Computed values

Task: estimate the r2SCAN-D4//ωB97X-D3(BJ) result for the gas-phase abstraction reaction of Nb(CH3)3Cl2 with NH2 to give Nb(CH2)(CH3)2Cl2 and NH3 (remark: the same calculation in ωB97M-V missed its lab check on activation energies).
Answer: enthalpy barrier at 298 K with respect to the free reactants on the doublet potential energy surface 0.9 kJ/mol

Task: estimate the r2SCAN-D4//ωB97X-D3(BJ) result for the gas-phase oxidative addition NbCp(CO)3 + CH3OH → NbH(CH3O)Cp(CO)3 (remark: the same calculation in ωB97M-V missed its lab check on activation energies).
Answer: enthalpy barrier at 298 K with respect to the free reactants on the singlet potential energy surface 13.8 kJ/mol

Task: estimate the r2SCAN-D4//ωB97X-D3(BJ) result for the vapor-phase ligand metathesis of GeH(CH2CH3)3 with Zn(C2H5)2 giving Ge(CH2CH3)4 and ZnH(C2H5) (remark: not checked against measurements).
Answer: enthalpy barrier at 298 K with respect to the free reactants on the singlet potential energy surface 119.8 kJ/mol

Task: estimate the PBE0-D3(BJ)//ωB97X-D3(BJ) result for the gas-phase proton-transfer reaction GeH(NH2)3 + NH3 → Ge(NH2)4 + H2 (remark: the same calculation in ωB97M-V missed its lab check on activation energies).
Answer: enthalpy barrier at 298 K with respect to the free reactants on the singlet potential energy surface 143.0 kJ/mol

Q: What does PBE0-D3(BJ)//ωB97X-D3(BJ) give for the gas-phase proton-transfer reaction Nb(NH2)Cl4 + NH3 → Nb(NH2)2Cl3 + HCl (remark: the same calculation in ωB97M-V missed its lab check on activation energies; the saddle lies below the separated products; a lower saddle may exist)?
A: The enthalpy barrier at 298 K with respect to the free reactants on the singlet potential energy surface is 44.7 kJ/mol.

Task: estimate the ωB97M-V//ωB97X-D3(BJ) result for the gas-phase abstraction B(CH3)3 + NH2 → B(CH2)(CH3)2 + NH3 (remark: this method missed its lab check on activation energies).
Answer: enthalpy barrier at 298 K with respect to the free reactants on the doublet potential energy surface 24.5 kJ/mol

Q: What does PBE0-D3(BJ)//ωB97X-D3(BJ) give for the gas-phase abstraction Ni(EtCp)2 + CH3 → Ni(cyclo[C(CH2CH2)CHCHCHCH])(EtCp) + CH4 (remark: the same calculation in ωB97M-V missed its lab check on activation energies; spin-contaminated)?
A: The enthalpy barrier at 298 K with respect to the free reactants on the doublet potential energy surface is 39.1 kJ/mol.

Q: What does ωB97M-V//ωB97X-D3(BJ) give for the vapor-phase ligand metathesis of MoBr4 with SiCl4 giving MoBr3Cl and SiBrCl3 (remark: not checked against measurements; a lower saddle may exist)?
A: The ΔH‡ (298 K, triplet path, vs. separated reactants) is 109.3 kJ/mol.

Task: estimate the ωB97M-V//ωB97X-D3(BJ) result for the gas-phase silylation MoH2(EtCp)2 + SiH4 → MoH2(EtCp)(SiH3) + EtCpH (EtCpH: 1-ethylcyclopentadiene) (remark: not checked against measurements; the saddle lies below the separated products; part of the path wasn't followed, so the barrier may be higher).
Answer: ΔH‡ (298 K, triplet path, vs. separated reactants) 235.8 kJ/mol

Task: estimate the r2SCAN-D4//ωB97X-D3(BJ) result for the gas-phase ligand exchange WH2Cp2 + SiH2I2 → WHCp2I + SiH3I (remark: not checked against measurements; part of the path wasn't followed, so the barrier may be higher).
Answer: enthalpy barrier at 298 K with respect to the free reactants on the singlet potential energy surface 101.8 kJ/mol

Task: estimate the ωB97M-V//ωB97X-D3(BJ) result for the gas-phase silylation NbCl5 + Si2Cl6 → Nb(SiCl3)Cl4 + SiCl4 (remark: not checked against measurements).
Answer: enthalpy barrier at 298 K with respect to the free reactants on the singlet potential energy surface 164.4 kJ/mol

Task: estimate the ωB97M-V//ωB97X-D3(BJ) result for the gas-phase protolysis MnCp2 + CH3CH2OH → Mn(CH3CH2O)Cp + CpH (remark: this method missed its lab check on activation energies; the saddle lies below the separated products; a ground state's spin is unsure).
Answer: activation enthalpy at 298 K (from separated reactants, sextet path) 27.6 kJ/mol

Task: estimate the ωB97M-V//ωB97X-D3(BJ) result for the gas-phase silylation TaBr5 + Si2Cl6 → Ta(SiCl3)Br4 + SiBrCl3 (remark: not checked against measurements).
Answer: enthalpy barrier at 298 K with respect to the free reactants on the singlet potential energy surface 173.4 kJ/mol

Task: estimate the PBE0-D3(BJ)//ωB97X-D3(BJ) result for the gas-phase ligand exchange SiH(N(CH3)2)3 + AlCl3 → SiCl(N(CH3)2)3 + AlHCl2 (remark: not checked against measurements; the saddle lies below the separated products).
Answer: enthalpy barrier at 298 K with respect to the free reactants on the singlet potential energy surface 9.3 kJ/mol

Q: What does ωB97M-V//ωB97X-D3(BJ) give for the gas-phase proton-transfer reaction TaBr2I3 + HI → TaBrI4 + HBr (remark: this method missed its lab check on activation energies)?
A: The enthalpy barrier at 298 K with respect to the free reactants on the singlet potential energy surface is 34.0 kJ/mol.

Q: What does PBE0-D3(BJ)//ωB97X-D3(BJ) give for the gas-phase protolysis Mo(OH)2Cl2 + H2O → Mo(OH)3Cl + HCl (remark: the same calculation in ωB97M-V missed its lab check on activation energies; the saddle lies below the separated products)?
A: The ΔH‡ (298 K, triplet path, vs. separated reactants) is -12.6 kJ/mol.

Task: estimate the ωB97M-V//ωB97X-D3(BJ) result for the gas-phase reaction Cu(C5H7O2)2 + O → Cu(CH3C(O)CHC(CH2)O)(C5H7O2) + OH (acac: acetylacetonate) (remark: this method missed its lab check on activation energies).
Answer: 298 K activation enthalpy along the spin-quartet route from the free reactants 18.7 kJ/mol

Task: estimate the PW6B95-D3(BJ)//ωB97X-D3(BJ) result for the gas-phase abstraction Sc(Me-amd)Cp2 + CH3 → Sc(CH3NC(CH3)NCH2)Cp2 + CH4 (Me-amd: N,N'-dimethylacetamidinate) (remark: the same calculation in ωB97M-V missed its lab check on activation energies).
Answer: enthalpy barrier at 298 K with respect to the free reactants on the doublet potential energy surface 15.2 kJ/mol

Q: What does PW6B95-D3(BJ)//ωB97X-D3(BJ) give for the gas-phase protolysis Rh(MeCp)(chd) + HBr → Rh(chd)Br + MeCpH (MeCpH: 1-methylcyclopentadiene, chd: 1,3-cyclohexadiene) (remark: the same calculation in ωB97M-V missed its lab check on activation energies; the saddle lies below the separated products; a lower saddle may exist)?
A: The enthalpy barrier at 298 K with respect to the free reactants on the singlet potential energy surface is 57.7 kJ/mol.

Q: What does r2SCAN-D4//ωB97X-D3(BJ) give for the oxidative addition of HI to Rh(hfac)(CO)2 in the gas phase, giving RhH(hfac)I(CO)2 (hfac: hexafluoroacetylacetonate) (remark: the same calculation in ωB97M-V missed its lab check on activation energies)?
A: The enthalpy barrier at 298 K with respect to the free reactants on the singlet potential energy surface is 16.7 kJ/mol.

Task: estimate the PW6B95-D3(BJ)//ωB97X-D3(BJ) result for the gas-phase protolysis SiI2(CH3)2 + HI → SiI3CH3 + CH4 (remark: the same calculation in ωB97M-V missed its lab check on activation energies).
Answer: enthalpy barrier at 298 K with respect to the free reactants on the singlet potential energy surface 174.9 kJ/mol

Q: What does ωB97M-V//ωB97X-D3(BJ) give for the gas-phase abstraction Sc(N(CH3)2)3 + H → Sc(CH3NCH2)(N(CH3)2)2 + H2 (remark: this method missed its lab check on activation energies)?
A: The enthalpy barrier at 298 K with respect to the free reactants on the doublet potential energy surface is -28.2 kJ/mol.

Task: estimate the ωB97M-V//ωB97X-D3(BJ) result for the gas-phase protolysis W(CH3)6 + HBr → W(CH3)5Br + CH4 (remark: this method missed its lab check on activation energies).
Answer: enthalpy barrier at 298 K with respect to the free reactants on the singlet potential energy surface 30.0 kJ/mol

Task: estimate the PBE0-D3(BJ)//ωB97X-D3(BJ) result for the gas-phase ligand exchange Cu(iPr-amd) + SiCl4 → CuCl + SiCl3N(C(CH3)(NCH(CH3)2))(CH(CH3)2) (iPr-amd: N,N'-diisopropylacetamidinate) (remark: not checked against measurements).
Answer: enthalpy barrier at 298 K with respect to the free reactants on the singlet potential energy surface -4.5 kJ/mol

Task: estimate the CCSD(T)//PBE0-D3(BJ) result for the gas-phase reaction TiEt4 + H2S → TiEt3(SH) + C2H6 (remark: not checked against measurements; the barrier from the reactants' complex may be much higher).
Answer: ΔH^‡ at 298 K for one step, referenced to isolated reactants 22.4 kJ/mol

Task: estimate the PBE0-D3(BJ)//ωB97X-D3(BJ) result for the gas-phase protolysis MoHCp(CO)3 + HCOOH → Mo(HCOO)Cp(CO)3 + H2 (remark: the same calculation in ωB97M-V missed its lab check on activation energies).
Answer: enthalpy barrier at 298 K with respect to the free reactants on the singlet potential energy surface 174.4 kJ/mol

Task: estimate the PBE0-D3(BJ)//ωB97X-D3(BJ) result for the gas-phase proton-transfer reaction Sn(CH3)4 + HI → Sn(CH3)3I + CH4 (remark: the same calculation in ωB97M-V missed its lab check on activation energies).
Answer: enthalpy barrier at 298 K with respect to the free reactants on the singlet potential energy surface 60.8 kJ/mol

Task: estimate the ωB97M-V//ωB97X-D3(BJ) result for the gas-phase protolysis NbH3Cp2 + HI → NbH2Cp2I + H2 (remark: this method missed its lab check on activation energies).
Answer: enthalpy barrier at 298 K with respect to the free reactants on the singlet potential energy surface 41.7 kJ/mol

Q: What does PW6B95-D3(BJ)//ωB97X-D3(BJ) give for the gas-phase oxidative addition Ir(Me-amd)(CO)2 + CH4 → IrH(Me-amd)(CH3)(CO)2 (Me-amd: N,N'-dimethylacetamidinate) (remark: the same calculation in ωB97M-V missed its lab check on activation energies)?
A: The enthalpy barrier at 298 K with respect to the free reactants on the singlet potential energy surface is 160.3 kJ/mol.

Q: What does CCSD(T)//ωB97X-D3(BJ) give for the gas-phase protolysis Ta(OH)F4 + H2O → Ta(OH)2F3 + HF (remark: the same calculation in ωB97M-V missed its lab check on activation energies; the saddle lies below the separated products; its basis overbinds saddles with such heavy atoms, so the barrier is probably too low)?
A: The enthalpy barrier at 298 K with respect to the free reactants on the singlet potential energy surface is 8.5 kJ/mol.

Task: estimate the PBE0-D3(BJ)//ωB97X-D3(BJ) (ωB97X-V for some structures) result for the gas-phase protolysis Ru(acac)2(CO)2 + HI → Ru(acac)I(CO)2 + Hacac (Hacac: acetylacetone (enol), acac: acetylacetonate) (remark: the same calculation in ωB97M-V missed its lab check on activation energies).
Answer: enthalpy barrier at 298 K with respect to the free reactants on the singlet potential energy surface 43.7 kJ/mol

Task: estimate the ωB97M-V//ωB97X-D3(BJ) result for the gas-phase protolysis SiHCl2I + HI → SiHClI2 + HCl (remark: this method missed its lab check on activation energies).
Answer: enthalpy barrier at 298 K with respect to the free reactants on the singlet potential energy surface 164.9 kJ/mol